r2SCAN gives Mn4RuGa5 in P4/m an elastic shear modulus of 61 GPa and a Young's modulus of 154 GPa. r2SCAN predicts that MgZr4N5 in C2/m has an elastic shear modulus of 165 GPa and a Young's modulus of 403 GPa.